Computed values

Zr at the Σ3 (112)[1-10] symmetric tilt grain boundary in fcc Cu, substituting on the most compressed Cu site, one solute atom per 0.63 nm² by r²SCAN (remark: this method missed its lab check) -> E_seg relative to a substitutional site in bulk Cu (negative if bound) 0.46 eV
SiFI3* dissociation to SiFI2* + I* on Si-terminated IrSi(011) (cell axes ordered b < a < c) by RPBE//rev-vdW-DF2 (remark: no saddle, as the path falls straight to the products; the reactant is unbound in this method, so this means little; the top lies below the separated reactants or products) -> barrier along the proposed path, relative to the adsorbed reactant -0.02 eV
the gas-phase reaction ZrCp(NEt2)3 → ZrCp(NEt2)2 + NEt2 by a collision-limit estimate on ωB97M(2)//PBE0-D3(BJ) (remark: not checked against measurements) -> upper limit of log10 k∞ (k∞ in s⁻¹) at 200 °C -16.8, upper limit of log10 k∞ (k∞ in s⁻¹) at 300 °C -10.2, upper limit of log10 k∞ (k∞ in s⁻¹) at 400 °C -5.6
(0001) surface of β-Si3N4 bearing 6.0 chlorine atoms and 6.0 NH groups per square nanometer, reaction Cl* + SiMe3(NMe2) → NMe2* + SiMe3Cl (SiMe3(NMe2) = (dimethylamino)trimethylsilane), supercell area 1.50 nm², p_gas = 10 Pa by transition-state theory on r2SCAN+rVV10 (remark: this method missed its lab check on sticking probabilities; the saddle covers only part of the step) -> base-10 logarithm of the per-site net rate in s⁻¹ at 150 °C, assuming no competing reactions -44.6, base-10 logarithm of the per-site net rate in s⁻¹ at 250 °C, assuming no competing reactions -36.9, base-10 logarithm of the per-site net rate in s⁻¹ at 350 °C, assuming no competing reactions -31.7, base-10 logarithm of the per-site net rate in s⁻¹ at 450 °C, assuming no competing reactions -27.9
SiO2/GaN stack with interfaces on the polar GaN faces, Ga atom (bonded to 4 N at 1.90 to 1.93 Å; 1.9 Å from the defect's centre; 1.5 Å into the GaN from the interface at the N face (000-1) of GaN) at an N dangling bond (backed by three Ga) (charge 0; spin moment 1 μB; 1.0 Å into the GaN from the interface at the N face (000-1) of GaN) in a stack by r2SCAN ΔSCF on HSE06 geometries (remark: atoms' shifts narrowly missed their lab check; one small model of the interface; the mean of any spin-split line) -> Ga 2p CLS vs. the same atom with the defect absent -0.12 eV
Cr–Ir pair (neutral atoms, isolated), putative electronic ground state by scalar-relativistic r2SCAN -> energy of the second-lowest electron configuration found relative to the lowest at r = 1.5 Å 0.89 eV, energy of the second-lowest electron configuration found relative to the lowest at r = 1.6 Å 0.74 eV, energy of the second-lowest electron configuration found relative to the lowest at r = 1.8 Å 0.31 eV, energy of the second-lowest electron configuration found relative to the lowest at r = 2 Å 0.03 eV
germanium, substitutional gold dopant, dopant-favourable growth limit, (Δμ_Au, Δμ_Ge) = (0, 0) eV with respect to the elements by r2SCAN with HSE06 band edges (remark: an unsure finite-size correction; not checked against measurements) -> defect formation energy at the valence band maximum (q = +1) 1.17 eV, defect formation energy at the valence band maximum (q = 0) 1.26 eV, defect formation energy at the valence band maximum (q = -1) 1.62 eV, formation energy with the Fermi level at midgap 1.24 eV
gaseous Ru(allyl)Cl(CO)2⁻, doublet, anion of: (allyl)dicarbonylchlororuthenium by ωB97X-D3(BJ) -> smallest C-Ru-allyl angle 100 degrees, largest C-Ru-allyl angle 134 degrees, Cl-Ru-allyl angle 95 degrees
a-SiO2 (4.1 OH/nm²), reaction MoF6 → MoF5* + F* at a full inhibitor layer of bis(dimethylamino)dimethylsilane (bound by SiMe2(NMe2)2 + H* → SiC4H12N* + C2H7N; 2.1 per nm²), supercell area 1.45 nm², p_gas = 10 Pa by transition-state theory on r2SCAN+rVV10 (remark: not checked against measurements; a product has no bond to the surface, and might desorb; one patch of a glass that a learned potential made; the product can fall back, so it assumes a further step that takes 1 s; the slab has a lower form; with estimated vibrations) -> base-10 logarithm of the per-site net rate in s⁻¹ at 250 °C, assuming no competing reactions -11.0, base-10 logarithm of the per-site net rate in s⁻¹ at 400 °C, assuming no competing reactions -8.7, base-10 logarithm of the per-site net rate in s⁻¹ at 550 °C, assuming no competing reactions -8.9
gas-phase reaction Pb(OMe)4 → PbH(OMe)3 + HCHO by CCSD(T)//PBE0-D3(BJ) (remark: not checked against measurements) -> reaction enthalpy change, ΔH_rxn (298 K) 51.4 kJ/mol
P adatom overlayer on Al/Co-terminated CoAl(110), in-plane cell area 0.91 nm² by r2SCAN+rVV10//rev-vdW-DF2 (remark: not checked against measurements; lies above a mixture of thinner and denser layers in rev-vdW-DF2; the slab's lower magnetic state isn't used) -> adlayer formation energy per adsorbate at 14.3/nm², with gaseous PH3 and H2 as reference states -0.92 eV
Si(100)-(2×1) surface made up of H–Si–Si–NH2 dimers with all NH2 groups on one side of the row, loss peak (mostly the Si-H stretch of SiH bonded to three Si) in the infrared difference spectrum (after less before, reacting groups only, field normal to the surface, 20 cm-1 line width) of the step N-H* + MoO2Cl2 → N-MoO2Cl* + HCl, in-plane cell area of 1.2 nm² by r2SCAN+rVV10 (remark: not checked against measurements; this method's intensities are noisy on Si and Ge, and weak ones by twofold or more; the product may have lower forms) -> per-cell reduction in infrared intensity I_IR, from peak height as a single-line equivalent 46 km/mol
gaseous TaCl, name: tantalum monochloride by r2SCAN-D4//ωB97X-D3(BJ) (remark: the singlet is spin-contaminated, so the true gap is probably about twice this; a ground state's spin is unsure) -> electronic energy of the singlet state with respect to the triplet state -0.01 eV
CH3CCH2 adsorbed on the (111) face of NiSi terminated by both nickel and silicon and already bearing 13.0 silicon adatoms per square nanometer, in-plane cell area 1.16 nm² by RPBE//rev-vdW-DF2 (remark: the same calculation in rev-vdW-DF2 missed its lab check on clean surfaces) -> ΔE_f [CH4(g)/H2(g) reference] 2.67 eV, adsorption energy relative to that on the clean surface (positive = destabilized) 0.30 eV
one Mg atom on a free-standing trigonal-prismatic (1H) WSe2 monolayer missing one Se atom from its upper face by rev-vdW-DF2 on r2SCAN+rVV10 geometries (remark: the same calculation in r2SCAN+rVV10 missed its lab check; the top is a crossing of two electronic states) -> energy of the transition state for crossing the sheet, with the free atom as zero 3.54 eV, saddle-point energy for permeation through the sheet, relative to an adatom on the pristine sheet 3.79 eV
4H-SiC(0001), with one OH on each top Si atom, ordered monolayer of the silanetriol C18H40O3Si (O-H* + R-Si(OH)3 → O-Si(OH)2R* + H2O, R = octadecyl) by optB88-vdW on rev-vdW-DF2 geometries (remark: this kind of calculation missed its lab check; on the hexagonally stacked one of this polytype's two terraces; the silanes aren't cross-linked; at one density or more, a proton has passed between the heads, so the equation gives their average form) -> grafting density σ with minimum energy per molecule (σ = 3.49, 4.07 or 4.88) 4.07 molecules/nm²
clean Ru(0001) surface, Si atom (in C3H9Si; bonded to 3 C, and to 3 Ru of the surface) of reacted SiMe3Cl (split into C3H9Si (on Ru) and Cl (on Ru)), adsorbed at a surface density of 0.99 × 10¹⁴ per cm² by r2SCAN ΔSCF on r2SCAN+rVV10 geometries (remark: not checked against measurements; other products may be lower) -> Si 2p3/2 core-electron binding energy shift (ΔCEBE) from Si attached to 3 C and one Cl in an isolated Si(CH3)3Cl molecule after adding the work function of the surface without adsorbate -2.21 eV, initial-state part of the Si 2p3/2 shift (relative to Si bonded to 3 C and Cl in gaseous SiMe3Cl, after adding the adsorbate-free surface's work function) 0.62 eV, final-state (screening) part of the Si 2p3/2 shift (relative to Si bonded to 3 C and Cl in gaseous SiMe3Cl, after adding the adsorbate-free surface's work function) -2.83 eV
initially bare NiAl(110), after adsorbing 13.0 I per nm², reaction I(g) → I(surface), 0.92 nm² cell by r2SCAN+rVV10 (remark: this method missed its lab check; a rebuilt layer, which a real surface needn't reach) -> avg. reaction energy, zero to current coverage -1.98 eV
gas-phase ion-pair formation e⁻ + GeMe2I → GeMeI⁺ + CH3⁻ + e⁻ by CCSD(T)//ωB97X-D3(BJ) (remark: not checked against measurements) -> 0 K thermochemical threshold energy 10.16 eV
the gas-phase reaction TaCl2(NH2)3 → TaCl(NH2)3 + Cl by a collision-limit estimate on r2SCAN-D4//PBE0-D3(BJ) (remark: not checked against measurements) -> upper limit of log10 k∞ (k∞ in s⁻¹) at 200 °C -28.8, upper limit of log10 k∞ (k∞ in s⁻¹) at 300 °C -20.7, upper limit of log10 k∞ (k∞ in s⁻¹) at 400 °C -15.0
adsorbed AlBrI2 on the Al-terminated γ-TiAl(110) surface by rev-vdW-DF2 (remark: this method missed its lab check; some starts fell apart, so it may be short-lived) -> energy of adsorption (negative = exothermic) -2.26 eV, formation energy relative to Al(s), HBr(g), HI(g) and H2(g) -5.06 eV
non-defect Al-O bond near the interface of a-InGaZn4O7 covered by a-Al2O3, 2.9 Å into the amorphous Al2O3 from interface 1, total charge 0, reaction: Al-O + H2 → Al-H + H-O by HISS (remark: one path at one site in one model; the reactants have a lower arrangement; not checked against measurements) -> initial-state energy relative to the isolated neutral site and gas-phase H2 1.27 eV
monoclinic (P21/c) HfO2 with Er on 6.25% of the cation sites and compensating vacancies on 1.56% of the O sites, clamped to the polar phase's (111) plane at 0% biaxial strain, in its own lowest orientation, one quasi-random Hf30Er2O63 cell by r²SCAN (remark: not checked against measurements; the monoclinic phase is strongly distorted) -> pseudocubic lattice parameter, shortest axis 5.083 Å, intermediate edge length of the pseudocubic cell 5.190 Å, length of the longest pseudocubic cell edge 5.404 Å
gas-phase dissociative electron attachment e⁻ + GaMe3(NH3) → GaMe3⁻ + NH3 by ωB97M-V//ωB97X-D3(BJ) (remark: not checked against measurements) -> 0 K thermochemical threshold energy 0.85 eV